Simulation summary

Q: What does DFT (r2SCAN) give for V substituting for W in WMoO6 [P4cc] (1 in 4)?
A: The largest atomic spin magnetic moment is 0.169 μ_B.

Task: estimate the PBE0@PBE result for a neutral V_Te center in GeLi₂O₆Te [No. 146] (40-atom supercell).
Answer: calculated HOMO-LUMO gap 2.677 eV, cell spin magnetic moment 6 μ_B and largest atomic spin magnetic moment 0.454 μ_B

Q: What does r²SCAN+rVV10 give for a Zn_Pt center (next to 5 Ge, 4 Ni and 1 Si) in ordered PtNiSi₀.₅Ge₁.₅ [No. 6] (1 in every 8 substituted)?
A: The N(E) within ~0.4 eV of EF is 0.330 states/eV per atom.

Q: What does DFT (PBE) give for Ge3Sn2SiN8 [Pm]?
A: The K0 is 120 GPa.

Q: What does DFT (r2SCAN) give for a neutral V_P center (next to 1 Al and 3 In) in ordered In₀.₅Al₀.₅P₀.₇₅As₀.₂₅ [No. 8] ((001) biaxial strain ε = +0.5% (indexed on the ordered crystal's axes), 48 atoms per cell, elemental reference states) (remark: doubtful)?
A: The defect formation energy is 3.22 eV.

Q: What does PET-OMAD-S (machine-learned potential) give for a (100) slab of ordered PbSe₀.₆Te₀.₄ [No. 12] (6.4 Å thick film)?
A: The specific surface energy is 0.49 J/m².

Q: What does PBE+D3(BJ) give for a neutral Nb_W center (site 1 of 2) in MoNbS₈W₂ [No. 156] (36-atom supercell) (remark: doubtful)?
A: The N(E) within ~0.4 eV of EF is 0.263 states/eV per atom.

Q: What does MACE-MPA-0 (machine-learned potential) give for a (100) slab of O₄PbRu [No. 113] (9.5 Å thick film)?
A: The specific surface energy is 0.32 J/m².

Q: What does PET-MAD-S 1.6+D3(BJ) (machine-learned potential) give for a (11-20) slab of Al₂NP [No. 156] (3.5 Å thick film)?
A: The specific surface energy is 0.58 J/m².

Q: What does DFT (PBEsol) give for a (010) slab of γ-aluminium hydride (7.3 Å thick film)?
A: The height difference between the highest and lowest nuclei in the film is 7.114 Å and the separation of the closest pair of atoms is 1.593 Å.

Task: estimate the PBE0@PBE result for Ga₃In₂N₈Y₃ [No. 8].
Answer: calculated band gap Eg 2.72 eV

Measurements on CdGeAs2 (I-42d) find a = 5.943, c = 11.217 Å (chalcopyrite, 298 K) and a density of 5.6 g/cm³ (chalcopyrite, pycnometric).
Task: estimate the DFT (PBE) result for chalcopyrite cadmium germanium diarsenide.
Answer: unit-cell edge length a 6.056 Å, c lattice constant 11.50 Å, calculated density 5.277 g/cc, average nearest-neighbor distance ⟨dNN⟩ 2.534 Å and average bond length from Cd to its 4 closest atoms 2.678 Å

Q: What does DFT (r2SCAN) give for BeSSe₂Zn₂ [No. 156]?
A: The V/N is 19.9 Å³/atom.

Task: estimate the rev-vdW-DF2 result for MoReS₈W₂ [No. 6].
Answer: V/N 17.7 Å³/atom

Task: estimate the DFT (PBEsol) result for a Hg_In center in CdInSc₆ [No. 187] (1 in every 6 substituted).
Answer: unit-cell edge length a 6.320 Å, c lattice constant 5.120 Å, average distance from the dopant site to its 12 nearest neighbors 3.128 Å and change in cell volume per atom -0.302 %

Experimentally, undoped ZnGeP2 (chalcopyrite, I-42d) has a band gap of 2.2 eV (0 K, direct).
Q: What does DFT (r2SCAN) give for a neutral Ge_P center in chalcopyrite ZGP (40-atom supercell)?
A: The calculated widest DOS gap near the Fermi level EF is 1.194 eV and the calculated HOMO-LUMO gap is 0.000 eV.

Task: estimate the DFT (r2SCAN) result for a (110) slab of CNTiV [No. 123] (6.2 Å thick film).
Answer: specific surface energy 1.52 J/m²

Task: estimate the DFT (PBE) result for a (110) slab of HfN₃NbTi [No. 107] (8.7 Å thick film) (remark: doubtful: it includes the strain energy of another functional's geometry).
Answer: specific surface energy 1.28 J/m²

Q: What does DFT (LDA) give for a two-dimensional (2D) nanosheet of SSeZr [No. 156] (2 layers thick) (remark: doubtful)?
A: The EA is 5.49 eV.

Task: estimate the DFT (r2SCAN) result for a (10-10) slab of delta′-niobium mononitride [No. 194] (10.2 Å thick film).
Answer: N(E) within ~0.2 eV of EF 0.394 states/eV per atom

Q: What does MACE-MPA-0 (machine-learned potential) give for CNTiW [No. 156]?
A: The K0 is 294 GPa.

Task: estimate the r²SCAN+D3(BJ) result for a neutral V_Sn center in ordered Sn₀.₂₅Si₀.₇₅C [No. 215] (64-atom supercell).
Answer: cell spin magnetic moment 2 μ_B and largest atomic spin magnetic moment 0.289 μ_B

Task: estimate the DFT (PBEsol) result for a (010) slab of As₂Ga₃Sb [No. 44] (12.3 Å thick film).
Answer: average nearest-neighbor distance ⟨dNN⟩ 2.483 Å, height difference between the highest and lowest nuclei in the film 10.81 Å and separation of the closest pair of atoms 2.455 Å

Q: What does MACE-MPA-0 (machine-learned potential) give for Co substituting for Ni in ThNi2B2C [I4/mmm] (1 in 10)?
A: The substitution energy is -0.01 eV.

Experiment gives bulk Se0.5Te0.5 (alloy, P3121) an optical gap of 0.75 eV (approximate, nominal composition, optical absorption).
Q: What does DFT (PBEsol) give for a (100) slab of SeTe [No. 5] (5.6 Å thick film)?
A: The calculated band gap Eg is 0.00 eV.

Task: estimate the vdW-DF-cx result for W substituting for Sn in SnReS3Se [P3m1] (1 in 4).
Answer: N(E) within ~0.4 eV of EF 0.459 states/eV per atom

Q: What does HSE06@PBE give for a (11-20) slab of PbSSeSn [No. 160] (4.2 Å thick film)?
A: The calculated smallest valence-to-conduction band gap at the same k-point is 2.016 eV.

Q: What does DFT (LDA) give for Ca₆Ge₂OS [No. 12]?
A: The K0 is 53 GPa.

Q: What does DFT (PBEsol) give for a Sb_Ge center (10-fold site) in Au₂Ge₂MgTi [No. 160] (1 in every 8 substituted) (remark: doubtful)?
A: The cell spin magnetic moment is 0.272 μ_B and the largest atomic spin magnetic moment is 0.067 μ_B.

Q: What does DFT (PBEsol) give for GeSSe [No. 9]?
A: The unit-cell edge length a is 8.037 Å, the b is 8.108 Å, the c lattice constant is 6.046 Å and the conventional unit-cell parameter β is 129.9 degrees.

Q: What does PBE+D3(BJ) give for hafnium(IV) telluride [No. 164]?
A: The heat of formation is -0.82 eV/atom.

Experimentally, undoped SiO2 (phase not stated) has a band gap of 9.0 eV (300 K).
Q: What does DFT (PBE) give for an Al_Si center (site 1 of 4) in silicon dioxide [No. 1] (1 in every 8 substituted)?
A: The calculated widest DOS gap near the Fermi level EF is 5.884 eV and the calculated HOMO-LUMO gap is 0.164 eV.